Compound & Symmetry & Case & Method & Remark & Formation enthalpy [eV] \\
\hline
CoKRb2H6 & Fm-3m, cubic & neutral hydrogen vacancy (V(H)), 40-atom simulation cell, with respect to the elemental phases & DFT (PBEsol) & - & 1.33 \\
PtAg3F7 & Cm, monoclinic & neutral fluorine vacancy (V(F)) (site 2 of 5), 33-atom simulation cell, with respect to the elemental phases & DFT (PBEsol) & - & 3.21 \\
Rb2ReFCl5 & I4mm & neutral Re vacancy, 36-atom cell, from the pure elements & SevenNet-0 (machine-learned potential) & doubtful: the cell's symmetry or starting geometry may have kept it from a lower structure & 4.33 \\
Pd12Y3La & P4/mmm, tetragonal & neutral lanthanum-on-yttrium antisite (La(Y)) (site 1 of 2), 32-atom simulation cell, with respect to the elemental phases & r²SCAN+SOC & doubtful: it includes the strain energy of another functional's geometry & 0.27 \\
ZrHf3S7Se & P3m1, trigonal & neutral sulfur vacancy (V(S)) (site 3 of 7), 36-atom simulation cell, with respect to the elemental phases & SevenNet-0+D3(BJ) (machine-learned potential) & - & 3.01 \\
MgCd5Hg2Te8 & Pm & neutral Te vacancy (site 5 of 8), 32-atom cell, from the pure elements & AM05 & doubtful: it includes the strain energy of another functional's geometry & 0.10 \\
BiLa4AsSe2 & P2/m, monoclinic & neutral selenium vacancy (V(Se)) (site 1 of 2), 32-atom simulation cell, with respect to the elemental phases & SevenNet-0 (machine-learned potential) & - & 4.27 \\
InCu2Au & I-4m2, tetragonal & neutral indium vacancy (V(In)), 36-atom simulation cell, with respect to the elemental phases & r²SCAN+SOC & doubtful: it includes the strain energy of another functional's geometry & 1.21 \\